Task: estimate the r2SCAN result for NaLi2Sc3F12 (P3).
Answer: net magnetic moment μ 0.00 Bohr magnetons per atom

Q: What does HSE06 give for Cs34Sr7S24 (P1)?
A: The computed band gap E_g is 2.93 eV.

Task: estimate the r2SCAN+rVV10 result for CrCoCs2S4 (C2, no. 5).
Answer: net magnetic moment μ 0.00 Bohr magnetons per atom

Task: estimate the HSE06 result for GaRbS2 (C2/c, no. 15).
Answer: computed band gap E_g 4.21 eV

Q: What does PBE give for WTa4Ge3B (P-31m, no. 162)?
A: The computed band gap E_g is 0.00 eV.

Q: What does DD-r2SCANH with spin-orbit coupling give for PtLu2BaO5 (P4/mbm, no. 127)?
A: The computed band gap E_g is 4.53 eV.

Q: What does BEEF-vdW give for PtUAs (P6_3/mmc, no. 194)?
A: The volumetric mass density is 13.29 g/cm³ and the density of states at the Fermi level is 1.66 per eV per atom.

Task: estimate the r2SCAN result for Ni3Mg5Sb (C2, no. 5).
Answer: width of the energy window containing the central 80% of the filled nickel d-orbital weight 2.00 eV

Task: estimate the r2SCAN result for Al3CoHf2 (R-3m, no. 166).
Answer: volumetric mass density 8.50 g/cm³, energy relative to competing phases 13 meV per atom, E_coh 5.21 eV atom⁻¹ and density of states at the Fermi level 0.53 per eV per atom

Task: estimate the r2SCAN+rVV10 result for LuRb3I6 (C2, no. 5).
Answer: formation energy from the elements -1.61 eV atom⁻¹

Task: estimate the r2SCAN result for MoCrGa2O6 (R3, no. 146).
Answer: largest atomic magnetic moment 2.33 μ_B, μ_0M 0.00 T and energy of the lowest non-ferromagnetic order relative to the ferromagnetic state -199 meV per magnetic atom

Q: What does HSE06 give for CdY2O2Br4 (P2_1/m, no. 11)?
A: The computed minimum direct energy gap is 4.26 eV.

Task: estimate the r2SCAN result for NiCu2O3 (Pmmn, no. 59).
Answer: volumetric mass density 6.63 g/cm³, energy relative to competing phases 38 meV per atom and E_coh 4.35 eV atom⁻¹

Task: estimate the r2SCAN result for zirconium dioxide (Pca2_1, no. 29) (remark: without LO-TO splitting).
Answer: highest Γ-point phonon frequency 724 cm⁻¹
Measurements on ZrO2 (monoclinic, P21/c) find a highest zone-centre phonon of 757 cm⁻¹ (highest Raman-active mode, Raman spectroscopy).

Task: estimate the r2SCAN+U+rVV10 result for FeNBr2 (C2, no. 5).
Answer: net magnetic moment μ 0.00 Bohr magnetons per atom

Task: estimate the r2SCAN result for potassium tetrafluoroargentate(III) (I4/mcm, no. 140).
Answer: net magnetic moment μ 0.00 Bohr magnetons per atom

Q: What does r2SCAN give for BaLa2I8 (C2/m)?
A: The net magnetic moment μ is 0.00 Bohr magnetons per atom.

Q: What does r2SCAN give for Ra3AsAt3 (Pmmm, no. 47)?
A: The volumetric mass density is 6.20 g/cm³ and the energy relative to competing phases is 43 meV per atom.

Q: What does PBE give for L21 MnRh2Si?
A: The atomic volume is 13.4 A^3/atom.

Task: estimate the HSE06 result for LiAlO2 (I-42d).
Answer: formation energy from the elements -2.81 eV atom⁻¹
Measurements on LiAlO2 (phase not stated) find a formation enthalpy of -1190 kJ/mol (298 K).

Q: What does r2SCAN give for NiMn3Y2 (R-3m, no. 166)?
A: The volumetric mass density is 5.99 g/cm³, the E_coh is 3.90 eV atom⁻¹ and the density of states at the Fermi level is 0.84 per eV per atom.

Q: What does r2SCAN give for PuTc2O7 (Cmc21) (remark: the magnetic order is undecided)?
A: The net magnetic moment μ is 0.40 Bohr magnetons per atom.

Q: What does r2SCAN+rVV10 give for Ba2Pd4GaSn (P21/m)?
A: The formation energy from the elements is -0.69 eV atom⁻¹.

Q: What does r2SCAN+U+rVV10 give for CsW2Cl7 (I4/mmm)?
A: The net magnetic moment μ is 0.00 Bohr magnetons per atom.

Q: What does HSE06+D3 give for IrLaI (P-3m1, no. 164)?
A: The net magnetic moment μ is 0.00 Bohr magnetons per atom.

Task: estimate the PBE result for AlLi2B2F2 (R3m, no. 160).
Answer: atomic volume 9.6 A^3/atom

Q: What does r2SCAN give for AuPbF8 (C2/m, no. 12)?
A: The volumetric mass density is 6.34 g/cm³, the energy relative to competing phases is 58 meV per atom and the E_coh is 2.81 eV atom⁻¹.

Task: estimate the PBE result for Os3Ta (P6_3/mmc, no. 194).
Answer: volumetric mass density 20.60 g/cm³, energy relative to competing phases -5 meV per atom, E_coh 8.48 eV atom⁻¹ and density of states at the Fermi level 1.05 per eV per atom

Q: What does HSEsol give for HfCdCu2Te4 (I-42m, no. 121)?
A: The formation energy from the elements is -0.44 eV atom⁻¹.

Task: estimate the r2SCAN+U+rVV10 result for iron(II) titanate (Cc, no. 9).
Answer: computed minimum direct energy gap 1.73 eV

Task: estimate the PBE result for NbTiSb (I4/mmm, no. 139).
Answer: atomic volume 19.7 A^3/atom

Task: estimate the r2SCAN result for LiVO2 (Cm).
Answer: volumetric mass density 4.19 g/cm³, energy relative to competing phases 107 meV per atom and E_coh 5.46 eV atom⁻¹
Experiment gives LiVO2 (R-3m) a density of 4.4 g/cm³.